Simulation summary

1. amorphous ternary oxide containing gallium and zinc in a mole ratio of 5 to 1, O atom (of a hydroxyl; neighbours Ga at 1.89 Å (which has 4 O), Ga at 1.94 Å (4 O); H at 0.968 Å; 0.97 Å from the defect) at interstitial H (charge +1; as a hydroxyl; nearest metals Ga at 2.5 Å, Ga at 2.6 Å, Ga at 3.1 Å, Ga at 3.4 Å and Ga at 3.5 Å), 1 eV broadening, energy scale calibrated to ZnO's measured peak: r2SCAN with a full core hole (remark: not checked against measurements; a learned potential made the glass) O K-edge absorption cross section at the 1st of 4 peaks 2.07 Mb, oxygen K-edge photoabsorption cross section at peak 2 of 4 0.66 Mb, peak absorption cross section σ_peak at the oxygen K edge (3rd peak out of 4) 0.54 Mb, O K-edge absorption cross section at the 4th of 4 peaks 0.43 Mb
2. amorphous ternary oxide containing indium and gallium in a mole ratio of 2 to 1, O atom (bonded to 3 In and 1 Ga; 2.79 Å from the defect) at an O vacancy holding one H (charge +1; as H on metal; the missing O was bonded to 2 In and 1 Ga; nearest metals Ga at 1.9 Å, In at 2.1 Å, In at 2.2 Å, In at 3.4 Å and In at 3.6 Å): DFT (r2SCAN) (remark: such values missed their lab check; a learned potential made the glass) ¹⁷O QCC (C_Q) -2.82 MHz, quadrupole asymmetry parameter η 0.77
3. HfO2 (space group Pca21), C on O's site next to La on Hf's site, in its lowest form at each charge: DFT (r2SCAN) (remark: not checked against measurements) relaxation volume in charge state -1 with the Fermi level at the valence band maximum 17.1 Å³, trace of the relaxation volume tensor for q = -1, EF at the CBM 15.3 Å³, formation energy shift per percent of tensile biaxial (001) strain, q = -1, at EF = EV -221 meV/%, strain derivative of the defect formation energy under uniaxial tension along [100], charge state -1, Fermi level at the VBM -99 meV/%
4. polar Pca2₁ Hf₀.₅Zr₀.₅O₂ containing Ba on 3.12% of cation sites together with compensating O-site vacancies on 1.56% of O sites, (111) film at -2% biaxial strain, one quasi-random Zr16Hf15BaO63 cell, uniform polarization reversal with the polar and spacer layers swapping roles: DFT (LDA) (remark: the same calculation in r2SCAN+rVV10 missed its lab check; real films switch at far lower fields) intrinsic coercive field from max. dE/dP along the path, forward switching 9.9 MV/cm, intrinsic coercive field for backward switching, from the steepest slope of the energy path 3.7 MV/cm